Relaxed structures from a DFT study of P on C's site at the C core of the 30° Shockley partial in SiC (F-43m)

They can include metastable forms and reference structures, such as a clean host or a free molecule. Learned potentials proposed many of the starting structures, and made any amorphous part.

The defect in the dipole's cell (C287PSi288, charge +1), relaxed in r2SCAN:
576
Lattice="16.4965 -15.1155 0.7512 15.6266 15.1155 -0.6638 0 0 12.3218" pbc="T T T"
C 9.609 7.23 -0.269
Si 20.343 5.343 -0.169
C 20.323 7.221 -0.175
Si 11.408 7.856 -0.187
Si 22.093 7.851 -0.232
C 11.423 9.748 -0.167
C 16.857 2.197 -0.053
Si 13.291 2.825 -0.092
Si 18.621 2.83 -0.08
C 13.23 4.71 -0.141
C 18.575 4.712 -0.125
Si 15.011 5.337 -0.121
C 14.988 7.223 -0.132
Si 16.768 7.845 -0.13
C 16.768 9.731 -0.106
Si 18.543 10.347 -0.128
Si 13.219 10.371 -0.108
C 18.557 12.231 -0.079
Si 11.674 0.297 0.041
Si 16.938 0.312 0.032
C 13.266 12.261 -0.038
Si 15.063 12.896 -0.02
C 9.976 -0.365 0.114
Si 9.993 -2.26 0.222
Si 20.632 -2.185 0.18
C 22.519 -5.329 0.32
C 8.28 -3.016 0.339
C 24.321 -2.759 0.334
C 6.464 -5.399 0.446
Si 8.257 -4.834 0.355
Si 24.315 -4.677 0.388
Si 4.691 -2.283 0.517
C 4.708 -0.389 0.607
Si 26.148 -2.172 0.653
Si 3.031 0.303 0.728
C 31.679 -0.322 0.842
Si 4.942 2.894 0.79
Si 29.923 0.317 0.895
C 3.196 2.206 0.89
C 26.302 -0.285 0.954
C 5.082 4.749 1.038
Si 26.521 2.894 1.135
C 7.389 -0.549 1.224
C 26.544 4.765 1.167
Si 6.911 5.33 1.188
Si 8.713 7.881 1.243
C 8.839 2.148 1.319
C 24.751 2.347 1.256
C 10.54 4.707 1.334
Si 22.996 5.385 1.284
C 22.984 7.252 1.292
Si 10.616 2.813 1.378
Si 21.273 2.844 1.4
C 15.908 4.711 1.428
C 21.237 4.727 1.363
Si 12.33 5.34 1.383
Si 17.682 5.337 1.416
C 12.31 7.229 1.367
C 17.659 7.221 1.406
Si 19.434 7.843 1.376
Si 14.098 7.853 1.405
C 14.106 9.743 1.432
C 19.429 9.725 1.395
Si 15.891 10.366 1.446
C 23.087 -0.309 1.491
C 14.189 2.196 1.475
C 19.518 2.205 1.465
Si 15.96 2.826 1.475
C 15.931 12.258 1.507
Si 17.715 12.885 1.492
C 12.527 -0.324 1.621
C 17.845 -0.316 1.585
Si 9.008 0.258 1.574
Si 14.285 0.31 1.585
Si 19.601 0.321 1.552
Si 24.726 0.529 1.591
C 14.397 -12.903 1.692
Si 16.175 -12.271 1.671
C 16.227 -10.381 1.73
Si 18.009 -9.75 1.741
Si 16.218 -4.717 1.739
C 16.173 -2.832 1.689
Si 12.611 -2.211 1.706
Si 17.942 -2.2 1.685
Si 12.688 -9.736 1.778
C 12.69 -7.856 1.795
C 18.03 -7.862 1.765
Si 14.463 -7.23 1.765
Si 19.814 -7.228 1.801
C 14.445 -5.346 1.752
C 19.809 -5.341 1.783
Si 10.888 -4.737 1.813
Si 21.597 -4.707 1.831
C 10.855 -2.853 1.778
C 21.556 -2.821 1.765
Si 7.378 -2.349 1.823
Si 23.333 -2.156 1.786
C 23.416 -7.882 1.924
Si 9.137 -7.253 1.893
C 9.126 -5.384 1.904
C 25.22 -5.327 1.966
Si 5.576 -4.778 2.002
C 5.587 -2.898 2.026
Si 27.027 -4.723 2.113
Si 5.764 0.01 2.059
C 27.065 -2.832 2.188
Si 28.881 -2.215 2.262
C 2.187 -0.326 2.272
Si 0.434 0.314 2.324
C 29.028 -0.322 2.414
Si 27.294 0.324 2.503
P 6.027 2.134 2.526
C 27.376 2.225 2.645
Si 25.66 5.384 2.73
Si 8.085 2.835 2.848
Si 23.89 2.947 2.824
C 7.852 4.707 2.783
C 23.877 4.799 2.813
Si 9.646 5.359 2.849
C 9.622 7.25 2.812
Si 22.096 7.861 2.848
C 22.164 2.224 2.94
C 13.229 4.71 2.943
Si 20.345 5.346 2.912
C 14.991 7.224 2.949
C 20.325 7.227 2.906
Si 11.417 7.868 2.894
C 11.424 9.759 2.915
Si 22.223 0.333 3.041
C 11.501 2.188 2.977
C 16.86 2.198 3.026
Si 13.285 2.822 2.997
Si 18.623 2.831 3
C 18.577 4.715 2.956
Si 15.012 5.337 2.961
Si 16.771 7.848 2.951
C 16.775 9.736 2.975
Si 13.219 10.376 2.975
Si 18.554 10.354 2.954
C 18.589 12.244 3.005
C 13.259 12.266 3.046
C 15.193 -0.319 3.13
C 20.486 -0.309 3.119
Si 11.595 0.303 3.137
Si 16.948 0.313 3.111
Si 15.054 12.897 3.063
C 17.054 -12.905 3.201
Si 18.84 -12.269 3.216
C 13.511 -2.839 3.245
Si 15.273 -2.204 3.217
C 9.792 -0.342 3.218
Si 13.523 -12.265 3.251
C 13.565 -10.375 3.302
C 18.901 -10.383 3.284
Si 15.342 -9.747 3.28
Si 20.687 -9.749 3.339
C 15.353 -7.86 3.301
Si 11.802 -7.236 3.348
Si 17.132 -7.231 3.302
C 11.786 -5.357 3.339
C 17.119 -5.345 3.288
Si 13.552 -4.723 3.293
Si 18.899 -4.714 3.305
C 18.853 -2.829 3.25
Si 9.948 -2.223 3.312
Si 20.628 -2.191 3.266
C 10.033 -7.867 3.407
C 20.719 -7.859 3.356
Si 22.516 -7.232 3.435
C 22.521 -5.327 3.4
Si 8.221 -4.746 3.449
C 8.183 -2.825 3.445
C 24.33 -2.748 3.411
C 6.457 -5.378 3.529
Si 24.318 -4.673 3.468
Si 4.75 -2.283 3.633
Si 26.178 -2.184 3.73
C 4.924 -0.394 3.718
Si 3.131 0.293 3.81
C 31.652 -0.322 3.928
C 26.419 -0.317 4.046
Si 29.901 0.318 3.986
Si 24.773 0.528 3.956
C 3.217 2.2 4.016
Si 26.535 2.902 4.22
C 5.092 4.755 4.158
C 26.55 4.77 4.248
C 24.78 2.342 4.341
Si 4.955 2.899 4.25
Si 6.917 5.337 4.286
Si 8.713 7.884 4.326
C 10.537 4.705 4.421
C 21.236 4.729 4.444
Si 22.994 5.389 4.371
C 12.309 7.229 4.448
C 22.984 7.255 4.372
C 8.82 2.147 4.468
C 19.514 2.206 4.546
Si 10.612 2.811 4.504
Si 21.269 2.846 4.484
C 15.909 4.711 4.509
Si 12.329 5.339 4.468
Si 17.683 5.338 4.497
C 17.66 7.221 4.487
Si 19.434 7.844 4.458
Si 14.098 7.853 4.486
C 14.107 9.742 4.511
C 19.429 9.724 4.48
Si 15.893 10.366 4.525
C 23.197 -0.273 4.596
Si 14.29 0.31 4.647
Si 19.59 0.321 4.641
C 14.192 2.196 4.556
Si 15.962 2.826 4.555
C 15.931 12.258 4.582
Si 17.715 12.888 4.568
C 12.536 -0.326 4.67
C 17.838 -0.316 4.669
C 14.389 -12.902 4.773
Si 16.169 -12.269 4.753
C 16.225 -10.38 4.812
Si 18.007 -9.746 4.827
C 18.03 -7.858 4.846
Si 14.464 -7.229 4.846
C 14.446 -5.346 4.835
Si 16.218 -4.717 4.821
C 10.857 -2.857 4.834
C 16.171 -2.832 4.772
C 21.573 -2.807 4.845
Si 12.613 -2.213 4.773
Si 17.94 -2.2 4.767
Si 8.949 0.261 4.829
Si 12.691 -9.734 4.859
C 12.692 -7.854 4.878
Si 19.816 -7.225 4.884
C 19.813 -5.337 4.863
Si 10.89 -4.739 4.88
Si 21.603 -4.699 4.911
Si 23.363 -2.138 4.873
C 23.418 -7.878 5.003
Si 9.137 -7.253 4.955
C 9.127 -5.385 4.951
C 25.219 -5.325 5.047
Si 5.576 -4.781 5.099
C 5.581 -2.912 5.15
Si 7.338 -2.299 5.094
Si 27.026 -4.722 5.199
C 27.06 -2.832 5.282
C 2.193 -0.328 5.322
Si 28.875 -2.209 5.351
Si 0.439 0.313 5.385
Si 5.716 0.283 5.367
C 29.003 -0.315 5.518
Si 27.247 0.337 5.603
C 7.345 -0.481 5.672
C 5.955 2.179 5.653
C 27.375 2.23 5.73
Si 25.656 5.386 5.809
Si 7.812 2.773 5.898
Si 23.895 2.906 5.892
C 7.812 4.679 5.86
C 23.881 4.777 5.888
Si 9.616 5.331 5.931
C 9.61 7.234 5.892
Si 22.095 7.854 5.93
C 22.161 2.225 6.015
C 13.232 4.713 6.025
C 18.576 4.714 6.037
Si 15.013 5.339 6.042
Si 20.344 5.344 5.993
C 14.99 7.225 6.03
C 20.324 7.223 5.987
Si 16.77 7.849 6.032
Si 11.409 7.858 5.975
C 11.424 9.75 5.994
Si 18.548 10.356 6.035
Si 22.258 0.344 6.103
C 11.524 2.188 6.065
C 16.858 2.198 6.109
Si 13.293 2.828 6.081
Si 18.622 2.83 6.082
C 16.772 9.735 6.056
Si 13.22 10.371 6.054
C 18.567 12.243 6.086
C 13.265 12.262 6.123
Si 15.062 12.896 6.142
C 15.177 -0.319 6.213
C 20.503 -0.303 6.183
Si 11.679 0.3 6.208
Si 16.939 0.313 6.193
C 17.04 -12.905 6.283
Si 13.521 -12.266 6.336
Si 18.818 -12.271 6.311
C 13.502 -2.835 6.326
C 18.857 -2.827 6.328
Si 15.267 -2.204 6.298
Si 20.632 -2.185 6.341
C 9.982 -0.361 6.28
C 13.565 -10.376 6.384
C 18.898 -10.378 6.365
Si 15.341 -9.747 6.362
Si 20.686 -9.731 6.442
C 15.354 -7.86 6.382
C 20.716 -7.848 6.444
Si 11.798 -7.232 6.428
Si 17.132 -7.23 6.383
C 11.778 -5.351 6.42
C 17.121 -5.344 6.368
Si 13.548 -4.72 6.373
Si 18.901 -4.712 6.385
Si 9.992 -2.254 6.388
C 10.024 -7.855 6.487
Si 22.515 -7.23 6.517
C 22.519 -5.327 6.482
Si 8.255 -4.818 6.522
C 8.275 -2.993 6.513
C 24.321 -2.758 6.495
C 6.466 -5.396 6.611
Si 24.315 -4.676 6.551
Si 4.702 -2.243 6.704
Si 26.148 -2.172 6.814
C 4.73 -0.342 6.812
Si 3.041 0.315 6.903
C 31.677 -0.323 7.005
C 26.302 -0.285 7.115
Si 29.922 0.317 7.057
C 3.228 2.211 7.079
Si 5.05 2.826 7.171
C 5.094 4.721 7.228
Si 26.52 2.894 7.295
C 26.544 4.765 7.327
C 7.369 -0.499 7.414
C 24.75 2.347 7.416
Si 6.903 5.328 7.361
Si 22.996 5.384 7.445
Si 8.709 7.877 7.406
C 8.79 2.147 7.49
C 10.53 4.703 7.496
C 21.238 4.727 7.524
Si 12.321 5.336 7.547
C 12.306 7.226 7.528
C 22.986 7.252 7.452
Si 19.435 7.846 7.538
C 14.191 2.195 7.641
C 19.519 2.205 7.626
Si 10.576 2.812 7.556
Si 15.961 2.826 7.638
Si 21.274 2.845 7.561
C 15.908 4.711 7.59
Si 17.682 5.339 7.578
C 17.66 7.222 7.567
Si 14.095 7.852 7.567
C 14.105 9.741 7.593
C 19.432 9.728 7.557
Si 15.891 10.366 7.607
C 17.846 -0.316 7.745
C 23.087 -0.309 7.652
Si 9.004 0.267 7.734
Si 14.286 0.309 7.747
Si 19.602 0.321 7.712
C 15.93 12.257 7.668
Si 17.715 12.889 7.654
Si 16.167 -12.27 7.838
C 16.173 -2.832 7.849
Si 17.942 -2.199 7.845
C 12.53 -0.326 7.784
Si 24.726 0.529 7.752
C 14.391 -12.903 7.855
C 16.224 -10.38 7.893
Si 12.687 -9.737 7.938
Si 18.005 -9.746 7.909
C 18.027 -7.858 7.928
Si 14.462 -7.23 7.925
C 14.446 -5.346 7.912
C 19.807 -5.337 7.945
Si 16.218 -4.716 7.899
C 10.857 -2.854 7.939
C 21.556 -2.82 7.926
Si 12.613 -2.211 7.867
Si 23.333 -2.156 7.947
C 12.69 -7.856 7.955
Si 19.811 -7.223 7.968
Si 10.89 -4.737 7.974
Si 21.596 -4.706 7.993
Si 7.359 -2.307 7.993
C 23.414 -7.881 8.085
Si 9.137 -7.251 8.053
C 9.127 -5.381 8.063
C 25.219 -5.329 8.127
Si 5.577 -4.771 8.164
C 5.59 -2.896 8.191
Si 27.025 -4.725 8.274
C 27.064 -2.833 8.349
Si 5.795 0.269 8.266
Si 28.88 -2.216 8.423
C 2.183 -0.329 8.434
Si 0.434 0.313 8.486
C 29.026 -0.323 8.575
Si 27.292 0.324 8.664
C 5.989 2.151 8.669
C 27.372 2.224 8.806
C 7.813 4.664 8.935
Si 25.661 5.383 8.89
Si 7.82 2.746 8.952
Si 23.89 2.946 8.985
C 23.877 4.798 8.974
Si 9.61 5.323 9.008
C 9.608 7.228 8.973
Si 22.097 7.86 9.008
C 11.488 2.183 9.134
C 22.164 2.224 9.101
C 13.223 4.706 9.103
C 18.577 4.714 9.116
Si 15.008 5.335 9.122
Si 20.346 5.346 9.072
C 14.989 7.223 9.11
C 20.326 7.227 9.066
Si 16.771 7.849 9.112
Si 11.405 7.856 9.055
C 16.777 9.738 9.135
C 11.419 9.75 9.075
Si 13.215 10.371 9.135
Si 18.557 10.36 9.114
Si 22.223 0.333 9.202
C 16.863 2.198 9.187
Si 13.275 2.819 9.157
Si 18.624 2.831 9.161
C 13.256 12.262 9.206
C 18.597 12.254 9.163
Si 15.051 12.895 9.222
C 15.195 -0.321 9.291
C 20.486 -0.308 9.28
Si 11.59 0.3 9.297
Si 16.949 0.313 9.272
C 17.049 -12.904 9.362
Si 13.519 -12.265 9.413
Si 18.84 -12.272 9.373
C 18.898 -10.38 9.445
Si 15.338 -9.745 9.441
C 17.118 -5.342 9.449
C 13.513 -2.841 9.406
C 18.852 -2.827 9.411
Si 15.274 -2.205 9.378
Si 20.628 -2.191 9.427
C 9.792 -0.345 9.376
C 13.562 -10.375 9.463
Si 20.692 -9.751 9.503
C 15.351 -7.858 9.462
C 20.716 -7.857 9.518
Si 11.802 -7.237 9.508
Si 17.129 -7.228 9.463
C 11.787 -5.359 9.498
Si 13.553 -4.723 9.453
Si 18.897 -4.71 9.466
Si 9.947 -2.224 9.47
C 10.033 -7.869 9.566
Si 22.514 -7.232 9.596
C 22.52 -5.326 9.561
Si 8.22 -4.745 9.605
Si 24.317 -4.675 9.629
C 8.182 -2.824 9.602
C 24.33 -2.749 9.572
C 6.458 -5.381 9.687
Si 4.764 -2.254 9.773
Si 26.177 -2.185 9.892
C 4.942 -0.356 9.862
Si 3.138 0.298 9.959
C 31.648 -0.325 10.088
Si 29.899 0.317 10.146
Si 24.772 0.527 10.117
C 3.251 2.197 10.143
C 26.418 -0.318 10.207
Si 5.063 2.813 10.18
C 5.098 4.714 10.291
Si 26.534 2.901 10.382
C 26.549 4.77 10.41
Si 6.904 5.324 10.429
C 24.78 2.341 10.503
Si 22.994 5.387 10.532
C 22.984 7.253 10.532
Si 8.709 7.876 10.485
C 8.754 2.123 10.589
Si 10.562 2.796 10.638
Si 21.27 2.846 10.645
C 10.521 4.691 10.578
C 21.236 4.728 10.605
Si 12.317 5.33 10.626
C 12.303 7.221 10.608
C 17.658 7.22 10.647
Si 14.094 7.849 10.646
Si 19.433 7.842 10.618
C 19.427 9.721 10.639
C 14.192 2.194 10.712
C 19.515 2.205 10.707
Si 15.961 2.825 10.714
C 15.908 4.709 10.668
Si 17.682 5.336 10.656
C 14.104 9.739 10.671
Si 15.89 10.364 10.684
C 15.93 12.256 10.741
Si 17.713 12.887 10.721
C 12.535 -0.33 10.829
C 17.838 -0.316 10.831
C 23.196 -0.273 10.757
Si 14.289 0.308 10.807
Si 19.59 0.321 10.803
C 14.385 -12.902 10.932
Si 16.163 -12.268 10.908
C 16.171 -2.832 10.933
Si 12.613 -2.215 10.933
Si 17.939 -2.199 10.929
C 16.222 -10.378 10.971
Si 12.69 -9.734 11.021
Si 18.004 -9.743 10.981
C 12.691 -7.854 11.039
C 18.027 -7.855 11.006
Si 14.463 -7.229 11.008
Si 19.813 -7.219 11.039
C 14.445 -5.345 10.996
C 19.811 -5.332 11.022
Si 10.89 -4.742 11.039
Si 16.218 -4.716 10.982
C 10.858 -2.86 10.992
C 21.573 -2.806 11.006
Si 23.363 -2.138 11.034
Si 8.933 0.254 10.981
Si 9.138 -7.257 11.113
C 9.129 -5.392 11.106
Si 21.602 -4.699 11.072
C 23.415 -7.884 11.163
C 25.218 -5.33 11.208
Si 7.338 -2.315 11.246
Si 5.574 -4.786 11.251
C 5.578 -2.92 11.294
Si 27.023 -4.726 11.359
C 27.059 -2.834 11.443
Si 28.874 -2.21 11.511
C 2.19 -0.328 11.473
Si 0.437 0.312 11.538
Si 5.718 0.273 11.502
C 29.003 -0.316 11.679
C 5.95 2.171 11.722
C 7.34 -0.507 11.831
Si 27.247 0.337 11.765
C 27.375 2.23 11.892
Si 7.804 2.768 12.037
C 7.809 4.673 12.015
C 23.881 4.777 12.049
Si 25.656 5.386 11.971
Si 23.895 2.905 12.054
Si 9.614 5.326 12.088
C 11.522 2.184 12.202
C 22.161 2.225 12.177
C 20.503 -0.303 12.344
Si 22.258 0.344 12.264
C 17.043 -12.905 12.429
Si 18.823 -12.271 12.425
C 15.176 -0.319 12.374
Si 13.521 -12.266 12.497
C 13.565 -10.376 12.545
C 18.898 -10.379 12.514
Si 15.34 -9.747 12.522
C 15.354 -7.86 12.543
Si 17.132 -7.23 12.544
C 17.121 -5.344 12.53
Si 13.547 -4.72 12.535
Si 18.9 -4.712 12.546
C 13.501 -2.835 12.487
C 18.856 -2.827 12.49
Si 15.266 -2.204 12.459
Si 20.686 -9.731 12.557
C 10.024 -7.855 12.648
C 20.715 -7.849 12.589
Si 11.797 -7.232 12.589
C 11.777 -5.351 12.581
Si 22.515 -7.233 12.672
